Relaxed structures from a DFT study of the reaction SH* → S* + H* (decomposition of an adsorbed fragment; the group's H moves to a surface P atom that is three or more bonds from its site, and its S atom bonds to a surface In atom that is two bonds from its site) at two bonded surface atoms (In-SH and P-H) on otherwise clean InP(110)

They can include metastable forms and reference structures, such as a clean host or a free molecule. Learned potentials proposed many of the starting structures, and made any amorphous part.

A slab (H14In30P30S), relaxed in r2SCAN+rVV10 with the first 24 atoms held:
75
Lattice="12.4857 0 0 0 11.7716 0 0 0 25" pbc="T T F"
H 0 1.01 6
H 4.162 1.01 6
H 8.324 1.01 6
H 0 6.896 6
H 4.162 6.896 6
H 8.324 6.896 6
H 2.081 3.589 6.261
H 6.243 3.589 6.261
H 10.405 3.589 6.261
H 2.081 9.475 6.261
H 6.243 9.475 6.261
H 10.405 9.475 6.261
In 0 0 7.429
In 4.162 0 7.429
In 8.324 0 7.429
P 2.081 4.414 7.429
P 6.243 4.414 7.429
P 10.405 4.414 7.429
In 0 5.886 7.429
In 4.162 5.886 7.429
In 8.324 5.886 7.429
P 2.081 10.3 7.429
P 6.243 10.3 7.429
P 10.405 10.3 7.429
P 4.164 1.383 9.539
P 8.322 1.396 9.528
P 12.484 1.387 9.536
In 2.083 2.854 9.461
In 6.239 2.867 9.48
In 10.405 2.865 9.48
P 0.001 7.287 9.525
P 4.163 7.268 9.541
P 8.321 7.273 9.537
In 6.239 8.749 9.479
In 2.092 8.752 9.482
In 10.397 8.751 9.476
P 2.085 4.32 11.551
P 6.243 4.303 11.594
P 10.404 4.309 11.594
In 4.177 5.795 11.61
In 8.318 5.791 11.591
In 12.48 5.79 11.559
P 2.084 10.181 11.606
P 6.253 10.182 11.596
P 10.39 10.196 11.584
In 4.172 11.661 11.588
In 8.315 11.69 11.579
In 12.484 11.658 11.577
In 2.096 2.805 13.608
P 12.481 7.314 13.624
P 4.181 1.369 13.685
P 8.3 1.42 13.653
P 12.478 1.384 13.663
In 10.396 2.859 13.733
P 4.175 7.233 13.694
P 8.316 7.26 13.689
In 10.379 8.764 13.732
In 6.215 2.92 13.773
In 2.129 8.741 13.764
In 6.224 8.745 13.751
In 12.309 5.477 15.296
In 0.006 11.248 15.31
In 8.319 11.293 15.3
In 8.298 5.374 15.367
In 4.177 11.236 15.352
P 2.12 4.446 15.584
In 4.386 5.803 15.809
P 6.252 4.112 16.017
P 10.382 4.109 15.998
P 2.078 10.019 15.988
P 6.273 10.021 15.98
P 10.395 10.038 15.954
H 1.956 3.574 16.689
S 4.07 7.205 17.777
H 5.021 6.545 18.462

A slab (H14In30P30S), relaxed in r2SCAN+rVV10 with the first 24 atoms held:
75
Lattice="12.4857 0 0 0 11.7716 0 0 0 25" pbc="T T F"
H 0 1.01 6
H 4.162 1.01 6
H 8.324 1.01 6
H 0 6.896 6
H 4.162 6.896 6
H 8.324 6.896 6
H 2.081 3.589 6.261
H 6.243 3.589 6.261
H 10.405 3.589 6.261
H 2.081 9.475 6.261
H 6.243 9.475 6.261
H 10.405 9.475 6.261
In 0 0 7.429
In 4.162 0 7.429
In 8.324 0 7.429
P 2.081 4.414 7.429
P 6.243 4.414 7.429
P 10.405 4.414 7.429
In 0 5.886 7.429
In 4.162 5.886 7.429
In 8.324 5.886 7.429
P 2.081 10.3 7.429
P 6.243 10.3 7.429
P 10.405 10.3 7.429
In 2.082 2.849 9.434
P 4.17 1.384 9.53
P 8.324 1.392 9.548
P 12.477 1.393 9.523
In 6.244 2.868 9.479
In 10.402 2.877 9.496
P 4.163 7.273 9.549
P 8.326 7.264 9.53
P 12.482 7.267 9.548
In 2.077 8.743 9.479
In 6.253 8.74 9.475
In 10.399 8.74 9.469
P 2.075 4.314 11.505
In 4.212 11.595 11.524
In 12.43 11.618 11.522
P 6.243 4.349 11.575
P 10.41 4.319 11.621
In 4.146 5.806 11.631
In 8.342 5.806 11.597
In 12.481 5.808 11.636
P 2.072 10.199 11.584
P 6.296 10.154 11.606
P 10.358 10.164 11.589
In 8.328 11.731 11.641
In 2.081 2.575 13.358
P 4.249 1.325 13.586
P 12.389 1.339 13.585
P 8.346 1.505 13.744
In 6.213 2.932 13.696
P 0.024 7.238 13.732
P 4.123 7.269 13.719
P 8.332 7.301 13.678
In 10.453 8.741 13.75
In 10.464 3.007 13.848
In 6.211 8.739 13.782
In 2.056 8.778 13.751
In 0.001 11.283 15.304
In 4.158 11.265 15.304
In 8.33 11.293 15.312
P 2.037 4.007 15.364
In 8.512 5.531 15.442
P 6.11 4.611 15.728
In 0.193 5.737 15.842
In 3.684 5.873 15.822
P 10.403 10.046 15.961
P 2.078 10.078 15.98
P 6.251 10.056 15.981
P 10.535 4.266 16.118
H 2.07 3.221 16.54
H 6.247 3.684 16.794
S 1.941 6.789 17.328

A slab (H14In30P30S), relaxed in r2SCAN+rVV10 with the first 24 atoms held:
75
Lattice="12.4857 0 0 0 11.7716 0 0 0 25" pbc="T T F"
H 0 1.01 6
H 4.162 1.01 6
H 8.324 1.01 6
H 0 6.896 6
H 4.162 6.896 6
H 8.324 6.896 6
H 2.081 3.589 6.261
H 6.243 3.589 6.261
H 10.405 3.589 6.261
H 2.081 9.475 6.261
H 6.243 9.475 6.261
H 10.405 9.475 6.261
In 0 0 7.429
In 4.162 0 7.429
In 8.324 0 7.429
P 2.081 4.414 7.429
P 6.243 4.414 7.429
P 10.405 4.414 7.429
In 0 5.886 7.429
In 4.162 5.886 7.429
In 8.324 5.886 7.429
P 2.081 10.3 7.429
P 6.243 10.3 7.429
P 10.405 10.3 7.429
In 2.083 2.855 9.444
P 4.177 1.399 9.519
P 8.324 1.394 9.544
P 12.475 1.399 9.52
In 6.252 2.884 9.499
In 10.397 2.881 9.496
P 4.169 7.265 9.549
P 8.323 7.252 9.543
P 12.481 7.267 9.548
In 2.083 8.729 9.453
In 6.257 8.738 9.474
In 10.39 8.736 9.474
P 2.082 4.305 11.527
P 2.082 10.231 11.525
In 4.231 11.615 11.506
In 12.418 11.614 11.505
P 6.252 4.316 11.621
P 10.396 4.315 11.617
In 4.174 5.788 11.627
In 8.326 5.805 11.626
In 12.473 5.787 11.622
P 6.306 10.168 11.599
P 10.344 10.166 11.601
In 8.326 11.762 11.652
In 2.08 2.594 13.417
P 4.277 1.364 13.559
P 12.369 1.361 13.559
In 2.082 8.695 13.569
P 0.018 7.246 13.703
P 4.146 7.247 13.707
P 8.325 7.252 13.74
In 6.232 8.705 13.735
In 10.417 8.703 13.737
P 8.324 1.528 13.756
In 6.205 3.053 13.881
In 10.44 3.05 13.877
In 8.327 11.326 15.314
In 4.393 11.355 15.279
In 12.261 11.353 15.281
P 2.087 4.035 15.406
In 8.328 5.431 15.536
P 2.084 10.347 15.596
In 0.252 5.773 15.824
In 3.921 5.774 15.831
P 6.305 9.988 16
P 10.347 9.99 16.003
P 6.113 4.34 16.099
P 10.543 4.342 16.094
H 2.078 3.213 16.558
H 2.085 9.334 16.603
S 2.084 6.909 17.175

A slab (H14In30P30S), relaxed in r2SCAN+rVV10 with the first 24 atoms held:
75
Lattice="12.4857 0 0 0 11.7716 0 0 0 25" pbc="T T F"
H 0 1.01 6
H 4.162 1.01 6
H 8.324 1.01 6
H 0 6.896 6
H 4.162 6.896 6
H 8.324 6.896 6
H 2.081 3.589 6.261
H 6.243 3.589 6.261
H 10.405 3.589 6.261
H 2.081 9.475 6.261
H 6.243 9.475 6.261
H 10.405 9.475 6.261
In 0 0 7.429
In 4.162 0 7.429
In 8.324 0 7.429
P 2.081 4.414 7.429
P 6.243 4.414 7.429
P 10.405 4.414 7.429
In 0 5.886 7.429
In 4.162 5.886 7.429
In 8.324 5.886 7.429
P 2.081 10.3 7.429
P 6.243 10.3 7.429
P 10.405 10.3 7.429
In 2.074 2.849 9.431
P 4.17 1.396 9.519
P 8.327 1.404 9.537
P 12.474 1.383 9.531
In 6.246 2.884 9.503
In 10.409 2.884 9.499
P 8.326 7.244 9.548
P 4.165 7.267 9.55
P 12.481 7.278 9.542
In 2.082 8.742 9.481
In 6.259 8.722 9.45
In 10.387 8.735 9.471
P 2.068 4.329 11.488
In 4.202 11.593 11.493
In 12.428 11.599 11.527
P 6.243 4.322 11.629
P 10.419 4.331 11.614
In 4.161 5.796 11.633
In 8.331 5.796 11.638
In 12.48 5.827 11.632
P 2.076 10.187 11.602
P 6.301 10.174 11.556
P 10.348 10.15 11.606
In 8.338 11.745 11.623
In 2.057 2.59 13.333
P 4.261 1.373 13.515
P 12.378 1.323 13.585
In 6.216 8.639 13.607
P 8.336 1.573 13.684
P 0.027 7.244 13.743
P 4.124 7.227 13.74
P 8.333 7.246 13.759
In 2.08 8.739 13.762
In 10.43 8.706 13.76
In 6.187 3.049 13.886
In 10.484 3.05 13.856
In 0.015 11.286 15.316
In 3.911 11.427 15.258
In 8.566 11.455 15.276
P 2.078 3.99 15.351
In 8.331 5.392 15.533
P 6.244 10.381 15.563
In 0.259 5.722 15.842
In 3.907 5.705 15.849
P 2.056 10.028 16.043
P 10.431 10.023 16.005
P 6.119 4.306 16.114
P 10.541 4.303 16.093
H 2.07 3.149 16.49
H 6.257 9.526 16.692
S 2.089 6.776 17.234
